formula & space group & case & theory & result \\
\hline
ordered W0.5Mo0.5O3 & Pmm2 & +2% biaxial strain parallel to (010) & GGA-PBEsol & longest Mo bond length in the first coordination shell 1.934 Å; ε_zz (z normal to the (010) plane) -0.709 % \\
AuCd-type MoIr & - & ε_[010] = -2%, uniaxial & r²SCAN & longest Mo bond length in the first coordination shell 2.793 Å; mean transverse strain ε_trans 0.413 % \\
ordered W0.5Mo0.5Te2 & Pmn2_1 & -0.5% biaxial strain parallel to (001) & PBE+D3(BJ) & longest Mo bond length in the first coordination shell 2.843 Å; ε_zz (z normal to the (001) plane) 0.639 % \\
Ta2WMo2 & Fmmm & ε_[001] = -0.8%, uniaxial & GGA-PBEsol & longest Mo bond length in the first coordination shell 3.195 Å; mean transverse strain ε_trans 0.275 % \\